We ran PBE+D3(BJ) on MgHgH3F (Amm2) and found that its a is 3.098 angstrom, its lattice parameter b is 6.480 angstrom, its lattice parameter c is 7.126 angstrom, its mass density is 5.732 g/cm3 and its avg. NN distance rNN is 1.889 angstrom.
When Al3NPAs (P3m1) is calculated with GGA-PBEsol, the a is 3.651 angstrom, the lattice parameter c is 9.107 angstrom, the mass density is 3.172 g/cm3 and the avg. NN distance rNN is 2.148 angstrom.